Simulation summary

Task: estimate the r²SCAN+rVV10 result for the etch step *IrCl3 + *Cl → IrCl4(g) (the Ir is an adatom, and takes Cl from the terrace) on Ir(111) with a terrace Cl coverage of 5.9 nm⁻² (1.02 nm^2 surface supercell) (remark: not checked against measurements; the open-shell product is less sure).
Answer: overall barrier (largest rise from any state to a later one, desorption included) 4.52 eV

Task: estimate the rev-vdW-DF2//r²SCAN+rVV10 result for the etch step *MoO + *O → MoO2(g) (the Mo is an adatom, and takes O from the terrace) on Mo(110) with a terrace O coverage of 3.6 nm⁻² (1.12 nm^2 surface supercell) (remark: not checked against measurements; the open-shell product is less sure).
Answer: overall barrier (largest rise from any state to a later one, desorption included) 6.29 eV

Q: What does r²SCAN+rVV10 give for the etch step *ZnF2 + *O + HF(g) + H2O(g) → *ZnF2-F + *O-H + H2O(g) (HF splitting its H-F bond over ZnF2 and O, with H2O as the proton's relay) on fluorinated wurtzite ZnO(0001), with 5.6 bridging F per nm² (1.08 nm² cell) (remark: not checked against measurements; a higher saddle may lie on the way; other bonds change too; the barrier may be largely the molecule's release from another site; the polar slab has an unscreened field)?
A: The overall barrier (largest rise from any state to a later one, desorption included) is 1.29 eV.

Q: What does r²SCAN+rVV10 give for the reaction F* + SiF3* → SiF4 (ligand's removal by a reducing agent's fragment; following SiF4 → SiF3* + F*; the grafted Si is bonded to three Ru of the surface) on unpassivated Ru(0001) surface (periodic surface cell, 1.01 nm²) (remark: not checked against measurements; a higher saddle may lie on the way)?
A: The overall barrier (largest rise from any state to a later one, desorption included) is 0.46 eV.

Task: estimate the ωB97M-V//r²SCAN+rVV10 result for the reaction O-H* + Sn(NMe2)4 → O-Sn(NMe2)3* + HNMe2 (first ligand exchange) on α-cristobalite SiO₂(101) surface with a single-silanol density of 4.9 nm⁻² (periodic surface cell, 1.63 nm²) (remark: r2SCAN+rVV10 missed its lab check on barriers; no saddle was found; the barrier from the intact adsorbed state is unknown).
Answer: overall barrier (largest rise from any state to a later one, desorption included) 0.65 eV

Task: estimate the r²SCAN+rVV10 on rescaled rev-vdW-DF2 geometries result for C in-diffusion at Co/Si-terminated CoSi₂(110) (1.2 × 10¹⁴ C atoms/cm², migration from the most favorable site no deeper than 2.15 Å to the most favorable one 2.15–4.3 Å deep) (remark: not checked against measurements; a lower route may have been missed).
Answer: overall barrier (without zero-point energy) 1.59 eV

Q: What does RPBE//r²SCAN+rVV10 give for the etch step *Zr + *OH + HF(g) + NH3(g) → *Zr-F + H2O(g) + NH3(g) (HF turning OH into H2O, with NH3 as the proton's relay) on hydroxylated monoclinic ZrO2(-111), with 4.5 bridging OH per nm² (1.33 nm² cell) (remark: not checked against measurements; no saddle was found; the barrier from the intact adsorbed state is unknown)?
A: The overall barrier (largest rise from any state to a later one, desorption included) is 0.88 eV.

Q: What does HSE06-D3(BJ)//r²SCAN+rVV10 with a CCSD(T) cluster correction give for the reaction Si2H6(g) + Cl* → SiH3* + SiH3Cl(g) (exchange with a surface group; the two bonds swap partners) at a surface Si atom that is rebonded to a step on Cl-terminated Si(001)-(2×1) with rebonded SB steps (periodic surface cell, 4.73 nm²) (remark: not checked against measurements; includes a rearrangement after desorption)?
A: The overall barrier (largest rise from any state to a later one, desorption included) is 2.48 eV.

Task: estimate the ωB97M-V//r²SCAN+rVV10 result for the etch step *OH + *OH → *O + H2O(g) (H2O forming from OH and a neighbouring OH; once the site has reacted with 2 HCl) on clean amorphous HfO₂ surface (1.19 nm^2 surface supercell) (remark: not checked against measurements; a better way to the gas may need less; one patch of a glass that a learned potential made; the initial surface may have a lower form).
Answer: overall barrier (largest rise from any state to a later one, desorption included) 2.21 eV

Task: estimate the BEEF-vdW on rescaled rev-vdW-DF2 geometries result for outward diffusion of N at the Al-terminated θ-CuAl2(001) surface (the most weakly bound atom of an adsorbed layer of 9.6 N atoms/nm² (7 per cell), with the others left on the surface, from its most stable site 2.15 to 4.3 Å deep to that up to 2.15 Å deep) (remark: not checked against measurements; the layer reconstructs the surface, and other reconstructions may be lower; a whole plane shifted sideways, so it may depend on the slab's size; metastable, as a structure with another adatom moved lies lower; a lower minimum on the inner side makes the barrier from there higher; the saddle leads to a state with another adatom moved).
Answer: overall barrier (without zero-point energy) 1.06 eV

Task: estimate the r²SCAN+rVV10 on rescaled rev-vdW-DF2 geometries result for outward C diffusion at Nb(110) (1.6 C atoms/nm², from the lowest-energy site at a depth of 2.15–4.3 Å to the lowest-energy site within 2.15 Å below the surface).
Answer: overall barrier (without zero-point energy) 1.80 eV

Task: estimate the RPBE on rescaled rev-vdW-DF2 geometries result for outward diffusion of O at the Si-terminated MnP-type RhSi(011) surface (axes b < a < c, 1.3 O atoms/nm², from its most stable site up to 2.15 Å deep to that on the surface) (remark: not checked against measurements).
Answer: overall barrier (without zero-point energy) 0.81 eV

Q: What does rev-vdW-DF2 give for F migration (inward) at tetragonal MoSi₂(112) (Si termination) (1.2 × 10¹⁴ F atoms/cm², migration from the most favorable site no deeper than 2.15 Å to the most favorable one 2.15–4.3 Å deep) (remark: not checked against measurements; a host atom moved far off its site)?
A: The overall barrier (without zero-point energy) is 2.87 eV, the zero-point correction to the barrier is -0.01 eV and the rate prefactor (300 °C) is 6.4e+12 s⁻¹.

Task: estimate the r²SCAN+rVV10 on rescaled rev-vdW-DF2 geometries result for inward diffusion of O at the ferromagnetic Co(0001) surface (2.1 × 10¹⁴ O atoms/cm², migration from the most favorable site no deeper than 2.15 Å to the most favorable one 2.15–4.3 Å deep).
Answer: overall barrier (without zero-point energy) 1.68 eV

Task: estimate the RPBE on rescaled rev-vdW-DF2 geometries result for diffusion of subsurface O toward the Si-terminated TaSi₂(101̄2) surface (subsurface (up to 2.15 Å deep) → surface, most stable site of each, for the weakest-bound O at 4.9 atoms/nm² (5/cell), others still adsorbed) (remark: not checked against measurements; the saddle leads to a state with a displaced host atom).
Answer: overall barrier (without zero-point energy) 0.55 eV

Task: estimate the rev-vdW-DF2//r²SCAN+rVV10 result for the reaction Si2H6(g) + Cl* → SiH3* + SiH3Cl(g) (exchange with a surface group; the two bonds swap partners) at a surface Ge atom next to Ge on chlorine-terminated Si(001)-2×1 surface (periodic surface cell, 2.36 nm²) (remark: not checked against measurements; includes a rearrangement after desorption).
Answer: overall barrier (largest rise from any state to a later one, desorption included) 2.00 eV